Calculated properties

Zr5Sn (space group Cmmm); r2SCAN+SOC; ΔHf -0.26 eV per atom
SnGeSi6 (space group Pm); LDA (remark: without LO-TO splitting); highest Γ-point phonon frequency 501 cm⁻¹